Within PBEsol ΔSCF on r2SCAN+rVV10 geometries, a C atom (bonded to 2 H, N and C; one of 6 alike) of intact adsorbed Ta(NtBu)(NEt2)3 on bare (0001)-oriented β-Si3N4 surface (coverage 0.67 per nm²) (remark: its lab check passed, but had no case like this; the surface is metastable, as it has a lower form) is found to have a binding energy E_b of the carbon 1s level with respect to the vacuum level of the surface without adsorbates (calibrated to one measured line) of 291.68 eV.
A C atom (bonded to 2 H, C and Al; one of 3 alike) of intact adsorbed AlEt3 on AlN(0001) with 75% NH2 and 25% NH3 on the top-layer Al sites (coverage 1.00 per nm²) was studied in PBEsol ΔSCF on r2SCAN+rVV10 geometries (remark: its lab check passed, but had no case like this; the slab has an unscreened polarization field; the slab's own field lowers the top's lines by roughly 0.55 eV against the substrate's), where its binding energy E_b of the carbon 1s level with respect to the vacuum level of the surface without adsorbates (calibrated to one measured line) equals 287.19 eV.
A C atom (bonded to 3 H and O; one of 4 alike) of intact adsorbed Hf(OMe)4 on amorphous SiO2 with 4.1 F per nm² (coverage 0.69 per nm²) was studied in HSE06 ΔSCF on r2SCAN+rVV10 geometries (remark: its lab check passed, but had no case like this; one small patch, and a learned potential made the glass; the surface is metastable, as it has a lower form; at best metastable, as a reacted form is lower), where its binding energy E_b of the carbon 1s level with respect to the vacuum level of the surface without adsorbates (calibrated to one measured line) equals 292.39 eV.
Within r2SCAN ΔSCF on r2SCAN+rVV10 geometries, a C atom (in C2H5; bonded to 2 H and C, and to Ge of the surface) of the adsorbed product of the step Ge-H* + ZnEt2 → Ge-Et* + ZnHEt on Ge(100)-(2×1) with two H atoms per dimer, one at each end (coverage 0.78 per nm²) (remark: the product may have lower forms) is found to have a binding energy E_b of the carbon 1s level with respect to the vacuum level of the surface without adsorbates (calibrated to one measured line) of 288.73 eV.